DFT results

Within GAM, Y3RhAlIn2Ge2 (Ama2) (remark: doubtful: it includes the strain energy of another functional's geometry) is found to have a formation enthalpy of -0.5 eV/atom.
Within PBEsol, Bi2GaHf6 (P-62m, no. 189) is found to have a formation enthalpy of -0.3 eV/atom.